Computed values

tetragonal ordered MgTe₀.₈S₀.₂ (space group I-4, tetragonal), temperature: 900, bands: hse06, doping: 20 by r2SCAN's bands fitted to HSE06's (with spin-orbit coupling) -> signed HSE06+SOC energy gap of the underlying bands (negative = overlap) 3.05 eV
triclinic ordered GeSe₀.₈₇₅S₀.₁₂₅ (space group P-1, triclinic), temperature: 600, bands: hse06, doping: 19 by r2SCAN's bands fitted to HSE06's (with spin-orbit coupling) -> signed HSE06+SOC energy gap of the underlying bands (negative = overlap) 1.39 eV
monoclinic Hg₂WO₄ (mercury(I) tungstate) (space group C2/c, monoclinic), temperature: 900, bands: hse06, doping: 19 by r2SCAN's bands fitted to HSE06's (with spin-orbit coupling) -> signed HSE06+SOC energy gap of the underlying bands (negative = overlap) 2.76 eV
Cu2InAlS4 (space group I-4), temperature: 600, bands: hse06, doping: 19 by r2SCAN's bands fitted to HSE06's (with spin-orbit coupling) -> signed HSE06+SOC energy gap of the underlying bands (negative = overlap) 2.06 eV
SnGeSe2 (space group Pmc21), temperature: 600, bands: hse06, doping: 19 by r2SCAN's bands fitted to HSE06's (with spin-orbit coupling) -> signed HSE06+SOC energy gap of the underlying bands (negative = overlap) 1.09 eV
tetragonal Ga₂GeSe (space group I-42d, tetragonal), temperature: 600, bands: hse06, doping: 20 by r2SCAN's bands fitted to HSE06's (with spin-orbit coupling) -> signed HSE06+SOC energy gap of the underlying bands (negative = overlap) 1.22 eV
rhombohedral BaPbHf₂O₆ (space group R3, rhombohedral), temperature: 900, bands: hse06, doping: 19 by r2SCAN's bands fitted to HSE06's (with spin-orbit coupling) -> signed HSE06+SOC energy gap of the underlying bands (negative = overlap) 4.65 eV
SrLa2O4 (space group Fd-3m), temperature: 900, bands: hse06, doping: 21 by r2SCAN's bands fitted to HSE06's (with spin-orbit coupling) -> signed HSE06+SOC energy gap of the underlying bands (negative = overlap) 5.11 eV